Simulation summary

GGA-PBEsol run on tetragonal TaIrCo6 [P4/mmm, no. 123] finished: electronic density of states near the Fermi level (within about 0.4 eV) = 1.380 states/eV per atom, spin polarisation in the vicinity of the Fermi level = 2.67 %, max. atomic spin moment ms = 0.930 μB